## ZrTi2Ni3PdAs4 (Pm, No. 6)
r²SCAN results
average Bader volume of Zr: 13.3 Å^3
average Bader volume of Ti: 10.4 Å^3
average Bader volume of Ni: 12.8 Å^3
average Bader volume of Pd: 18.4 Å^3
average Bader volume of As: 20.4 Å^3

## C21H12ClN3O (P-1, No. 2)
r²SCAN+rVV10 results
average Bader volume of C: 10.4 Å^3
average Bader volume of H: 6.2 Å^3
average Bader volume of O: 13.7 Å^3
average Bader volume of N: 21.0 Å^3
average Bader volume of Cl: 32.5 Å^3

## KSn5Br11 (C2/m, No. 12)
r²SCAN+rVV10 results
average Bader volume of K: 25.6 Å^3
average Bader volume of Sn: 25.1 Å^3
average Bader volume of Br: 36.9 Å^3

## La3Rh2Au2Ge4 (Immm)
r²SCAN results
average Bader volume of La: 21.8 Å^3
average Bader volume of Rh: 19.3 Å^3
average Bader volume of Au: 26.7 Å^3
average Bader volume of Ge: 19.6 Å^3

## Ba5Sb5As2 (C2/m, No. 12)
r²SCAN+rVV10 results
average Bader volume of Ba: 29.5 Å^3
average Bader volume of Sb: 43.2 Å^3
average Bader volume of As: 29.9 Å^3

## SrCa2YbSb2O (I4mm, No. 107)
r²SCAN+rVV10 results
average Bader volume of Sr: 20.6 Å^3
average Bader volume of Ca: 13.4 Å^3
average Bader volume of Yb: 19.5 Å^3
average Bader volume of Sb: 50.1 Å^3
average Bader volume of O: 15.9 Å^3

## RhGa3 (Cmcm, No. 63)
r²SCAN results
average Bader volume of Rh: 18.2 Å^3
average Bader volume of Ga: 14.7 Å^3

## Ba2Sb3 (P21/c, No. 14)
r²SCAN+rVV10 results
average Bader volume of Ba: 29.7 Å^3
average Bader volume of Sb: 42.6 Å^3

## Sr2UPuO6 (P21/c, No. 14)
r²SCAN+U results
average Bader volume of Sr: 17.2 Å^3
average Bader volume of U: 15.4 Å^3
average Bader volume of Pu: 18.2 Å^3
average Bader volume of O: 15.3 Å^3

## CaGd2Te4 (P2/m)
r²SCAN+rVV10 results
average Bader volume of Ca: 14.7 Å^3
average Bader volume of Gd: 18.7 Å^3
average Bader volume of Te: 47.5 Å^3

## Sc5MgIr6 (Immm, No. 71)
r²SCAN results
average Bader volume of Sc: 9.3 Å^3
average Bader volume of Mg: 5.1 Å^3
average Bader volume of Ir: 23.9 Å^3

## Ni8Si2As (C2/m, No. 12)
r²SCAN results
average Bader volume of Ni: 11.0 Å^3
average Bader volume of Si: 10.0 Å^3
average Bader volume of As: 14.2 Å^3

## RhIrPt (I4mm, No. 107)
r²SCAN results
average Bader volume of Rh: 13.2 Å^3
average Bader volume of Ir: 14.6 Å^3
average Bader volume of Pt: 15.5 Å^3

## Ca3Cu3(AsO4)4 (C2, No. 5)
r²SCAN+U results
average Bader volume of Ca: 12.5 Å^3
average Bader volume of Cu: 10.4 Å^3
average Bader volume of As: 7.8 Å^3
average Bader volume of O: 15.7 Å^3

## BaMgPt (Pnma, No. 62)
r²SCAN results
average Bader volume of Ba: 27.8 Å^3
average Bader volume of Mg: 9.8 Å^3
average Bader volume of Pt: 42.9 Å^3

## Hf2NbZn2 (C2/m, No. 12)
r²SCAN results
average Bader volume of Hf: 17.0 Å^3
average Bader volume of Nb: 20.4 Å^3
average Bader volume of Zn: 17.8 Å^3